Simulation summary

## diamond cubic Si (space group Fd-3m), interstitial Al, charge +2, 1 unpaired electron, no free-carrier scattering, 1e20 defects/cm³
PBEsol (partly with r²SCAN force constants) + T-matrix and Boltzmann transport results
remark: the same calculation in r2SCAN missed its lab check on dopants that give free carriers; leaves out scattering by the defect's spin or reorientation
LTC at 300 K with the defect modelled as massless and altering only the interatomic force constants: 105 W/m·K

## hexagonal ZnS (space group P63mc), wurtzite structure, in shear on (0001) along [1-100], other stresses relaxed
RPBE results
shear stress based on instantaneous area at a shear strain γ of 33.2%: 5.25 GPa

## orthorhombic NiSi (space group Pnma), vacancy-mediated Ir diffusion, on Ni's site, paired with a vacancy of Ni, axes b < a < c
RPBE on r²SCAN geometries results
remark: the same calculation in r2SCAN missed its lab check
Q at fixed vacancy concentration: 2.62 eV

## amorphous In-Ga-Zn oxide (In:Ga:Zn = 1:2:1), O atom (bonded to 1 In and 2 Ga; 2.87 Å from the defect) at an O vacancy holding one H (charge +1; as H on metal; the missing O was bonded to 2 Ga and 1 Zn; nearest metals Ga at 1.7 Å, Zn at 2.2 Å, Ga at 2.9 Å, Ga at 3.0 Å and Zn at 3.3 Å)
r2SCAN meta-GGA results
remark: not checked against measurements; a learned potential made the glass; includes a lasting rearrangement of the glass; without the cell's charged background, about 0.2 eV higher per unit of positive charge; with the core hole its sign may differ
O 1s BE shift (initial state only) vs. mean O BE of the defect-free film: 0.38 eV
change in the atom's initial-state O 1s binding energy on introducing the defect: 0.22 eV

## zincblende Si0.5Ge0.5, Se at the Si position, an ordered alloy, charge +1, spin 1/2, about Td symmetry, nucleus: Ge with 4 Si at 2.40 Å, 3.78 Å from the atom with the most spin, mean of 12 alike
DD-PBE0 on HSE06 geometries results
∫(ρ↑ − ρ↓) dV over the atom's Voronoi cell: 0.009 electrons

## MgZn3Se4 (space group P-43m), Ni on Zn's site, an ordered alloy
HSE06 hybrid DFT results
remark: this method missed its lab check
maximum stable charge state: 0.00 e
lowest charge state that is stable: -1 e

## the reaction H2O* → OH* + H* on Ru(10-15) precovered with 1.2 dmbd per nm², 1.69 nm² cell, dmbd: 2,3-dimethylbutadiene
harmonic transition-state theory on optB88-vdW//rev-vdW-DF2 results
remark: the same calculation in rev-vdW-DF2 missed its lab check on clean surfaces' barriers; any barrier to entering the layer is left out
decadic logarithm of the reactive sticking coefficient at 300 °C in the absence of blocking by the layer: 0.0

## SiOₓ (amorphous, x = 1.5, cell formula Si44O66), reaction Si-Si + HCl → Si-Cl + H-Si of one molecule with one Si-Si bond, at one 2.42 Å bond picked for a low product, with the attacked Si bonded to 2 O and 2 Si, and the leaving Si to 2 O and 2 Si at angles of 102°, 111° and 117° to the bond
r²SCAN+rVV10 results
remark: not checked against measurements; the glass is a bond-switching model
relative energy ΔE of the reactant complex (free gas + empty glass = 0): -0.22 eV

## gaseous W(NtBu)2(NMe2), name: bis(tert-butylimido)(dimethylamido)tungsten
binary-encounter-Bethe (BEB) theory on G0W0 levels//ωB97X-D3(BJ) results
remark: not checked against measurements
total ionization cross section at an incident electron energy of 8 eV: 0.0969 Å²
total ionization cross section at an incident electron energy of 10 eV: 1.10 Å²
total ionization cross section at an incident electron energy of 12 eV: 2.82 Å²
total ionization cross section at an incident electron energy of 15 eV: 7.41 Å²
total ionization cross section at an incident electron energy of 20 eV: 17.2 Å²
total ionization cross section at an incident electron energy of 30 eV: 30.7 Å²

## AlN(0001) with 3/4 ML of F (1 ML = one per top-layer Al atom), Si atom (bonded to 4 Cl, and to F of the surface) of intact adsorbed SiCl4, coverage 1.00 per nm²
HSE06 ΔSCF on r²SCAN+rVV10 geometries results
remark: not checked against measurements; the slab has an unscreened polarization field; at best metastable, as a reacted form is lower; a bond of the surface opens
Si 2p3/2 binding energy shift relative to Si bonded to 4 Cl in gas-phase SiCl4: 1.01 eV

## MgO, F at the O position complexed with a Mg-site vacancy, charge +2, spin 3/2, about C2v symmetry, nucleus: O with 6 Mg at 2.04 to 2.14 Å, 2.95 Å from the atom with the most spin, mean of 2 alike
HSE06 hybrid DFT results
remark: HSE06, which gave the structure, may spread the hole too far
isotropic part of the ¹⁷O hyperfine tensor: -0.58 MHz
¹⁷O dipolar hyperfine coupling T (A∥ = a_iso + 2T): -1.79 MHz
eQV_zz/h at the ¹⁷O nucleus: -0.71 MHz
EFG asymmetry parameter η: 0.50
∫(ρ↑ − ρ↓) dV over the atom's Voronoi cell: 0.029 electrons
s contribution to the site's PAW-sphere spin magnetisation: 0.001 electrons

## gaseous Nb(OEt)2, name: diethoxoniobium
CCSD(T)//ωB97X-D3(BJ) results
remark: not checked against measurements
IE_v: 6.79 eV
IE_ad: 6.55 eV
adiabatic electron affinity: 0.56 eV
anion vertical electron detachment energy (VEDE): 0.57 eV

## fluorinated (110) face of rutile-phase SnO2 carrying 9.3 fluorine atoms per square nanometer, reaction Sn(SCH3)3* + F* + CH3SH(g) → Sn(SCH3)4* + HF(g) at a top Sn atom (originally bonded to 5 O and 1 F), 1.29 nm² cell
HSE06-D3(BJ)//r²SCAN+rVV10 results
remark: not checked against measurements; a state may be metastable; sensitive to the slab's thickness
ligand-uptake reaction energy: 0.80 eV

## zeta-Nb2O5, Zr at the Nb position
DD-RSH-CAM results
remark: this method missed its lab check
maximum stable charge state: 1 e
lowest charge state that is stable: -1 e

## a-GaZnO (Ga:Zn = 2:1), O atom (bonded to 2 Ga and 1 Zn; 2.72 Å from the defect) at interstitial H (charge +1; as a hydroxyl; nearest metals Ga at 2.5 Å, Ga at 2.6 Å, Ga at 2.7 Å, Zn at 2.9 Å and Ga at 2.9 Å)
HSE06 on r²SCAN geometries results
remark: such values missed their lab check; a learned potential made the glass; includes a lasting rearrangement of the glass
C_Q(¹⁷O): 5.71 MHz

## fourth transition state in the aqueous cleavage of the Si-Si bond of SiH2-Si on an edge of a ten-atom cage cut from silicon and capped with H, as on a (100) face (a cluster model of silicon) by NH2O⁻, 3 further explicit waters, etchant at 1 mol/L, associative path; at this point: H transfer
B3LYP-D4/C-PCM results
Si–Si distance to the leaving group: 4.316 Å
imaginary-mode frequency ν_i (magnitude): 993 1/cm

## interstitial In near the a-SiO2/a-InGaZnO4 interface (model 2), 0.6 Å into the amorphous SiO2 from interface 1, bonded to 6 O at charge +3, bonded to 6 O at charge +1
HSE06 hybrid DFT results
remark: one site in one model; includes a wider rearrangement of the stack; not converged with the cell's size; this method missed its lab check
U_eff (q = +2): -1.30 eV

## trigonal NbLiO3, Bi at the Li position
r²SCAN with HSE06 band edges results
remark: an unsure finite-size correction
zero-phonon line (ZPL) for electron capture at q = +4: 2.97 eV
relaxation energy for electron capture in charge state +4: 1.11 eV
average phonon energy ⟨ħω⟩ for electron trapping at a defect of charge +4: 70 meV
lower-bound Huang-Rhys factor for capture of an electron by the defect with charge +4: 15.9
classical barrier for electron capture by multiphonon emission at a center of charge +4: 0.78 eV
photoluminescence linewidth at 300 K for recombination of a conduction-band electron with the defect in charge state +4: 0.70 eV

## trigonal Ta2N (space group P-31m), B in an interstitial position, most stable site, B taken from B2H6 with release of H2
PBEsol on rescaled r²SCAN geometries results
remark: not checked against measurements; the lowest interstitial has a host atom off its site, which may take a high barrier to reach; in the undisturbed crystal it would dissolve less, bind to vacancies more strongly and perhaps move faster
solution energy without ZPE correction: 0.25 eV
zero-point-corrected dissolution energy (zero-point term from r²SCAN): -0.04 eV

## cubic AlNi3 (space group Pm-3m), randomly located nickel vacancy defects (V_Ni), 12.0 per 100 lattice sites, or 16% of the Ni sites, begun with parallel moments
DFT (PBEsol) results
remark: any ferromagnetism of this host is weak, and may not be real; a cell changed shape, which a film might not allow
density of states at the Fermi level: 1.0 states/(eV atom)

## amorphous In-Zn oxide (In:Zn = 2:1), H atom (neighbours In at 1.81 Å (which has 4 O), In at 2.16 Å (5 O); nearest O at 2.44 and 2.71 Å) at an O vacancy holding two H (charge 0; as two H on metals; the missing O was bonded to 4 In; nearest metals In at 2.1 Å, In at 2.3 Å, In at 2.4 Å, In at 2.8 Å and Zn at 3.7 Å)
r2SCAN meta-GGA results
remark: such values missed their lab check, which had only other elements; a learned potential made the glass
²H C_Q: 0.055 MHz
EFG asymmetry parameter η: 0.19

## α-cristobalite SiO2(101) with 4.9 single silanols per nm², reaction O-SiH(OH)2* + H2O → O-Si(OH)3* + H2 (co-reactant's ligand exchange; following O-H* + SiH(NMe2)3 → O-SiH(NMe2)2* + HNMe2 and then O-SiH(NMe2)2* + H2O → O-SiH(NMe2)(OH)* + HNMe2 and then O-SiH(NMe2)(OH)* + H2O → O-SiH(OH)2* + HNMe2; the grafted Si is bonded to one O of the surface), 1.63 nm² cell
transition-state theory on HSE06-D3(BJ)//r²SCAN+rVV10 with a CCSD(T) cluster correction results
remark: r2SCAN+rVV10 missed its lab check on barriers; a higher saddle may lie on the way
decadic logarithm of the unimolecular rate constant (s⁻¹) for reaction of the adsorbed complex at 300 °C: -4.5
decadic logarithm of the unimolecular rate constant (s⁻¹) for reaction of the adsorbed complex at 400 °C: -2.0

## bixbyite In2O3, Mo at the In position, charge +1, spin 1, on the In site with 6 O at a mean 2.19 Å, about C2 symmetry, nucleus: In with 6 O at 2.13 to 2.26 Å, 3.38 Å from the atom with the most spin, mean of 2 alike
DD-PBE0 on HSE06 geometries results
remark: the isotropic part lacks core polarization
¹¹⁵In isotropic hyperfine constant: 110 MHz
b(¹¹⁵In) (A∥ = a + 2b): 2.22 MHz

## nonpolar o-phase (Pbcn) Hf0.5Zr0.5O2 (101) film with 8 layers of metal ions and vacuum on both sides, indexed on a 4.9 × 5.7 × 5.2 Å cell, Hf and Zr in alternate planes, with 3 H2O taken up on each face per 41 Å² cell
r²SCAN on r²SCAN+rVV10 geometries results
remark: the same calculation in r2SCAN+rVV10 missed its lab check; the bare film is only metastable
total-energy change on adsorption per H2O added to the pristine slab (negative if stabilizing): -1.441 eV